Compound	Space group	Case	Functional	Remark	Electron band mass [m_0]
Ge2PtS2Te2	C2/m, No. 12	-	r²SCAN	-	0.18
NaLi2Rh3S6	R-3, No. 148	-	SOGGA	-	0.38
MgLi2SiSe4	I-42m, No. 121	-	LDA	-	0.23
MgIn2SeSTe2	P1, No. 1	-	PBEsol	-	0.15
ordered Cd0.4Zn0.6S0.6Se0.4	Imm2, No. 44	-	PBEsol	-	0.11
Ag2HgSiOTeSe2	Cm, No. 8	-	r²SCAN	-	0.15
NiO2	P63mc, No. 186	2D form, 1 layer	rVV10	-	1.05
Nb3VO10	Pm	-	rVV10	-	2.12
Ba2ZnO3	C2/c, No. 15	-	PBEsol	-	0.36
ordered ZnS0.25Te0.75	I-42m, No. 121	-	r²SCAN	-	0.14
ordered W0.5Mo0.5S1.5Se0.5	C2/m, No. 12	2D form, 2 layers	rVV10	-	0.53
MgGaAlSe3Te	P1	-	PBEsol+D3(BJ)	doubtful	0.20